Calculated properties

1. La4Si2I3 [P-3m1]: r2SCAN meta-GGA λ × mean-squared phonon energy 76.9 meV², r2SCAN logarithmically averaged phonon energy ħω_log 11.8 meV
2. Ni5SnSe2 [I4/mmm], gap: HSE06, wavelength: 193, period: 100, width: 30, height: 150: an index that was given by hand (remark: with an index that was given by hand) extinction ratio of the wire-grid polariser at a wavelength of 193 nm 15.3 dB, transmission of the wire grid at 193 nm 26 %, optical constant n of the film at a wavelength of 193 nm 1.34, 193 nm k value of the film 1.76
3. GdPt2Si2 [P4/nmm], (101) face: r2SCAN+rVV10 WF 3.40 eV
4. CdBe4Te5 [I-4m2]: Boltzmann equation in r2SCAN max/min LTC anisotropy at room temperature (DFT-r2SCAN + BTE) 2.61, lowest principal lattice thermal conductivity at room temperature from the phonon Boltzmann equation with r2SCAN force constants 5.32 W/m·K, mean phonon Γ/ω (r2SCAN, 300 K) 0.7 %, average lattice thermal conductivity at room temperature from the Boltzmann transport equation with r2SCAN 11.03 W/m·K
5. Ti3Mn [Immm], (011) face, no spin: r2SCAN meta-GGA surface energy 2.25 J m-2
6. Ag2GaBS4 [I-4], temperature: 600, bands: hse06, carriers: electrons, doping: 19: AMSET without the carriers' screening of phonons (r2SCAN's bands fitted to HSE06's, with spin-orbit coupling) μe (AMSET, 600 K) 86 cm² V⁻¹ s⁻¹, μe (AMSET, 600 K, second-best axis) 82 cm² V⁻¹ s⁻¹, relative contribution of polar optical phonons to electron scattering in the pure crystal at 600 K 89 %, polar optical phonon scattering rate of electrons in the pure crystal at 600 K 73.5 per ps, electron mobility at n = 10¹⁹ cm⁻³ and 600 K (AMSET) 63 cm² V⁻¹ s⁻¹, electrical conductivity at an electron concentration of 10¹⁹ cm⁻³ and 600 K (AMSET) 101 S/cm
7. chalcopyrite zinc germanium diarsenide [I-42d], (110) face: r2SCAN meta-GGA ionization potential 5.18 eV
8. chalcopyrite MgSnAs2: a thermal average over PBEsol's bands (fitted to HSE06's, with spin-orbit coupling) electron conductivity effective mass (HSE06) 0.102 m_e
9. MgHfO3 (magnesium hafnate) [R-3]: r2SCAN meta-GGA calculated band gap 5.62 eV
10. cubic cadmium thioindate: r2SCAN meta-GGA theoretical density 4.81 g/cm^3, energy relative to competing phases -36 meV/atom, atomization energy per atom 3.33 eV/atom; vs experimental value: density 4.93 g/cm³ (spinel)
11. Sc6CP2 [P2_1/c], (011) face: DFT (PBEsol) WF 3.60 eV
12. MgCd2Te3 [Cc], gap: G0W0, wavelength: 248, thickness: 500: r2SCAN with independent particles and G0W0's gap, where absorption reaches 1 per μm optical absorption edge taken at α = 1 μm⁻¹ 2.48 eV